DFT results

We ran TASK on r²SCAN geometries on C-doped GaSb (F-43m, 6.25% of Sb sites substituted, 1.1×10²¹ cm⁻³) (ordered doping with neutral centers, lattice parameters constrained to undoped r2SCAN+rVV10 values, excluding spin-orbit coupling) (remark: not checked against measurements) and found that its Fermi energy measured down from the top of the valence band in the dopant-free host with as many holes and a uniform neutralizing background is 0.413 eV.
When a Si atom (in Cl5Si2; bonded to 3 Cl and Si) of the adsorbed product of the step O-H* + Si2Cl6 → O-Si(SiCl3)Cl2* + HCl (SiCl3 = trichlorosilyl) on Ge(100)-(2×1) slab with one OH at the same end of every dimer in a row and one H at the opposite end (surface concentration Γ = 0.78 nm⁻²) is calculated with r²SCAN ΔSCF on r²SCAN+rVV10 geometries (remark: not checked against measurements; the product may have lower forms), the BE(Si 2p3/2) − BE(Si 2p3/2, Si bonded to 3 Cl and Si in Si2Cl6 gas) is -1.30 eV, the Si 2p3/2 chemical shift in the initial-state approximation, referenced to silicon bonded to 3 Cl and one Si in the free Si2Cl6 molecule is -0.22 eV and the core-hole screening contribution to the Si 2p3/2 binding energy shift with respect to Si bound to 3 Cl and another Si in gaseous Si2Cl6 is -1.08 eV.
We ran HISS on a near-interface Ga dangling bond backed by three N, SiO2 on GaN(1-100) (0.7 Å into the GaN from interface 1, total charge +1, reaction: Ga-H + H on an anion → bare Ga + H2) (remark: one path at one site in one model; the H2 is bound to the site; not checked against measurements) and found that its energy of the initial structure minus the summed energies of a lone neutral dangling bond, a gas-phase H2 molecule and a hole at the GaN VB maximum is -3.62 eV, its activated-complex energy relative to an isolated uncharged dangling bond, H2 in vacuum and a hole at the GaN valence-band top is -3.26 eV and its ΔE of the final state (reference: dangling bond alone at q = 0, free H2, one hole at the GaN VBM) is -3.36 eV.
When antipolar orthorhombic (Pbca) Hf0.25Zr0.75O2 doped with 6.25 cat.% Ca, charge-compensated by oxygen vacancies on 3.12% of the O sites (unstressed, disorder represented by a single Zr23Hf7Ca2O62 quasirandom cell) is calculated with DFT (r2SCAN) (remark: not checked against measurements), the relative energy with respect to the ferroelectric Pca2_1 phase is -13.3 meV per formula unit.